Compound; Space group; Case; Theory; Remark; Result
zinc-blende ZnSe; -; interstitial In (In_{i}) diffusion, charge state +1; DFT-HSE06; this method missed its lab check; migration barrier (in all three dimensions) 0.34 eV
GeO2; P3121; Fe migration by the interstitial mechanism, α-quartz, charge +2, unpaired electrons: 4; DFT-HSE06; -; migration barrier (along [0 0 1]) 0.10 eV